compound & space group & case & theory & remark & result & experimental value \\
\hline
Pt6InP & P4/mmm & - & PET-MAD-S 1.6 (machine-learned potential) & - & arithmetic mean of the Voigt and Reuss shear moduli 36.32 GPa; Young's modulus (Voigt–Reuss–Hill average) 102.5 GPa; C11 214.2 GPa; C12 188.4 GPa; C13 167.5 GPa; C33 251.7 GPa & - \\
TiO2 & Fm-3m, no. 225 & at the lattice parameters of ZrO2 & LDA & - & hole effective mass (harmonic mean over directions) 0.572 m_e & unstrained TiO2 (anatase, I41/amd): hole mass = 0.8 m_e \\
InOBr & Pmmn, no. 59 & under uniaxial strain of +1.5% in the [010] direction & PBE+D3(BJ) & - & longest In bond length in the first coordination shell 2.257 Å; mean strain normal to the load axis -0.457 % & - \\
NbSiC2 & P3m1, no. 156 & - & PET-OMat-S (machine-learned potential) & - & arithmetic mean of the Voigt and Reuss shear moduli 75.61 GPa; Young's modulus (Voigt–Reuss–Hill average) 199.6 GPa; C11 332.7 GPa; C12 126.0 GPa; C13 86.68 GPa; C33 396.9 GPa & - \\
Li2Cu2NCl & Immm, no. 71 & - & PBEsol & - & V/N 15.8 Å^3/atom & - \\
Ag2VO3F & C2/c, no. 15 & - & PBE+U & - & lattice parameter along the a axis 10.23 Å; unit-cell edge length b 5.643 Å; lattice parameter c 15.40 Å; cell angle beta (conventional cell) 101.7 degrees & - \\
Sn2HfS6 & P-3m1, no. 164 & (0001)-plane biaxial strain: -2% & PBE+D3(BJ) & - & V/N 21.6 Å^3/atom & - \\
AlBN2 & P-4m2, no. 115 & [100]–[001] shear strain: +2.4% & GW (G₀W₀@PBE) & - & computed energy band gap 4.50 eV & - \\
CdZnIn4O8 & F-43m, no. 216 & - & MACE-MPA-0 (machine-learned potential) & without LO-TO splitting & top zone-centre optical mode 596 1/cm & - \\
Ba2TiSnO6 & P4/mmm, no. 123 & (100)-plane biaxial strain: -2.4% & PET-MAD-S 1.6 (machine-learned potential) & - & E(ε) − E(0) 17.61 meV/atom; average in-plane stress (σxx + σyy)/2 (tensile > 0) -9.099 GPa & - \\
SrRuO3 & I4/mcm & +1% uniaxial strain along [001] & PET-OMat-S (machine-learned potential) & - & E(ε) − E(0) 0.688 meV/atom; uniaxial tensile stress (negative in compression) 1.792 GPa & - \\
Cs4HgCdTe2 & R-3m, no. 166 & - & PET-OMAD-S (machine-learned potential) & - & arithmetic mean of the Voigt and Reuss shear moduli 7.97 GPa; Young's modulus (Voigt–Reuss–Hill average) 19.96 GPa; C11 26.90 GPa; C12 8.00 GPa; C13 5.43 GPa; C33 29.57 GPa & - \\
LuAlO3 & R3c, no. 161 & +1.6% (0001) biaxial strain, out-of-plane dimension fixed & HSE06@PBE & - & computed min. direct gap 6.665 eV & - \\
ordered Cd0.5Zn2.5As2 & P-42m, no. 111 & at the lattice parameters of CdZn5P4 & PBEsol & doubtful & DOS near EF (about ±0.2 eV) 0.142 states/eV per atom & - \\
alpha-MoTe2 & - & (0001)-plane biaxial strain: +3% & LDA & - & E(ε) − E(0) 21.77 meV/atom; average in-plane stress (σxx + σyy)/2 (tensile > 0) 4.502 GPa & - \\
ScAs & F-43m, no. 216 & - & PBEsol & - & crystal density 3.613 g/cm^3; avg. NN distance rNN 2.616 Å; lattice parameter along the a axis 6.040 Å; shortest Sc nearest-neighbor distance 2.616 Å & - \\